1. the gas-phase ion-pair formation e⁻ + SiCl3(OH) → SiCl2(OH)⁺ + Cl⁻ + e⁻: r2SCAN-D4//ωB97X-D3(BJ) (remark: not checked against measurements) thermochemical onset at 0 K 8.72 eV
2. the gas-phase dissociative ionization e⁻ + CoCl2Br → CoCl2⁺ + Br + 2 e⁻: r2SCAN-D4//ωB97X-D3(BJ) (remark: not checked against measurements) thermochemical onset at 0 K 11.99 eV
3. H⁻ formation from gaseous NSi2H6 by electron-induced ion-pair dissociation, leaving SiH3NSiH2⁺, parent molecule: disilylaminyl radical: r2SCAN-D4//ωB97X-D3(BJ) (remark: not checked against measurements) thermochemical onset at 0 K 9.86 eV
4. gas-phase dissociative electron attachment e⁻ + MoCp(CO)2 → MoCp(CO)⁻ + CO: ωB97M-V//ωB97X-D3(BJ) (remark: not checked against measurements; a ground state's spin is unsure) thermochemical onset at 0 K 1.17 eV
5. dissociative electron capture by gaseous SiF2ClI to give SiF2Cl + I⁻: ωB97M-V//ωB97X-D3(BJ) (remark: not checked against measurements) thermochemical onset at 0 K 0.36 eV
6. dissociative electron attachment to gas-phase Hf(OH)2 producing Hf(OH)⁻ and OH: ωB97M-V//ωB97X-D3(BJ) (remark: not checked against measurements; an electronic state is unsure) thermochemical onset at 0 K 5.77 eV
7. gas-phase dissociative electron attachment e⁻ + Ru(allyl)Br(CO)2 → Ru(allyl)(CO)2 + Br⁻: PBE0-D3(BJ)//ωB97X-D3(BJ) (remark: not checked against measurements) thermochemical onset at 0 K -0.66 eV
8. gas-phase ion-pair formation e⁻ + SiMe2(OiPr) → SiMe2⁻ + OiPr⁺ (rearranged) + e⁻: PBE0-D3(BJ)//ωB97X-D3(BJ) (remark: not checked against measurements) thermochemical onset at 0 K 8.93 eV
9. electron-attachment-induced fragmentation of vapor-phase NbCl2 into NbCl⁻ and neutral Cl: ωB97M-V//ωB97X-D3(BJ) (remark: not checked against measurements; a ground state's spin is unsure) thermochemical onset at 0 K 3.99 eV
10. gas-phase ion-pair formation e⁻ + GeCl3(OMe) → GeCl3⁻ + OCH3⁺ (rearranged) + e⁻: B2GP-PLYP-D3(BJ)//ωB97X-D3(BJ) (remark: not checked against measurements) thermochemical onset at 0 K 7.07 eV
11. the gas-phase dissociative ionization e⁻ + SiFCl2Br → SiCl2Br + F⁺ + 2 e⁻: ωB97M-V//ωB97X-D3(BJ) (remark: not checked against measurements) thermochemical onset at 0 K 23.99 eV
12. the gas-phase dissociative ionization e⁻ + GeF(NH2) → GeF + NH2⁺ + 2 e⁻: r2SCAN-D4//ωB97X-D3(BJ) (remark: not checked against measurements) thermochemical onset at 0 K 14.85 eV
13. F⁻ formation from gaseous NbF5(OH2) by electron-induced ion-pair dissociation, leaving NbF4(OH2)⁺: PBE0-D3(BJ)//ωB97X-D3(BJ) (remark: not checked against measurements) thermochemical onset at 0 K 9.31 eV
14. gas-phase dissociative electron attachment e⁻ + ZnEt(OtBu) → Zn(OtBu)⁻ + C2H5: ωB97M-V//ωB97X-D3(BJ) (remark: not checked against measurements) thermochemical onset at 0 K 1.27 eV
15. gas-phase dissociative electron attachment e⁻ + Si(O)HMe → Si(O)H + CH3⁻: CCSD(T)//ωB97X-D3(BJ) (remark: not checked against measurements) thermochemical onset at 0 K 3.52 eV
16. gas-phase dissociative electron attachment e⁻ + Zn(SMe) → Zn + SMe⁻: B2GP-PLYP-D3(BJ)//ωB97X-D3(BJ) (remark: not checked against measurements) thermochemical onset at 0 K -0.79 eV
17. gas-phase ion-pair formation e⁻ + InMe2(OMe) → InMe2⁺ + OCH3⁻ + e⁻: B2GP-PLYP-D3(BJ)//ωB97X-D3(BJ) (remark: not checked against measurements) thermochemical onset at 0 K 7.68 eV
18. gas-phase electron-impact dissociative ionization e + PCl2(SH) → PCl(SH)⁺ + Cl + 2e: r2SCAN-D4//ωB97X-D3(BJ) (remark: not checked against measurements) thermochemical onset at 0 K 11.19 eV
19. dissociative electron attachment to gas-phase NiF(OH) forming OH⁻ and NiF: r2SCAN-D4//ωB97X-D3(BJ) (remark: not checked against measurements; an electronic state is unsure) thermochemical onset at 0 K 2.74 eV
20. the gas-phase dissociative electron attachment e⁻ + ZrCpBr → ZrBr + Cp⁻: CCSD(T)//ωB97X-D3(BJ) (remark: not checked against measurements; a ground state's spin is unsure) thermochemical onset at 0 K 3.43 eV
21. gas-phase electron-impact dissociative ionization SbOCl3 + e⁻ → Cl⁺ + SbOCl2 + 2e⁻: PBE0-D3(BJ)//ωB97X-D3(BJ) (remark: not checked against measurements) thermochemical onset at 0 K 15.55 eV
22. dissociative electron capture by gaseous CH2OH to give HCHO + H⁻, parent molecule: hydroxymethyl radical: B2GP-PLYP-D3(BJ)//ωB97X-D3(BJ) (remark: not checked against measurements) thermochemical onset at 0 K 0.69 eV
23. gas-phase dissociative ionization e⁻ + AlCpMe2 → AlCpMe + CH3⁺ + 2 e⁻: ωB97M-V//ωB97X-D3(BJ) (remark: not checked against measurements) thermochemical onset at 0 K 13.13 eV
24. gas-phase dissociative ionization e⁻ + SnCl2(py) → SnCl(py) + Cl⁺ + 2 e⁻, py: pyridine: PBE0-D3(BJ)//ωB97X-D3(BJ) (remark: not checked against measurements) thermochemical onset at 0 K 16.99 eV